DFT results

When Nb<sub>2</sub>Cr<sub>2</sub>CN(110) (P4mm) (6.4-Å-thick slab) is calculated with DFT-PBE (remark: doubtful), the E<sub>vac</sub> − E<sub>F</sub> is 3.76 eV. When a sheet of ordered InSe<sub>0.5</sub>S<sub>0.5</sub> (P-3m1) (3-layer) is calculated with HSE06@PBE, the calculated bandgap energy is 1.56 eV.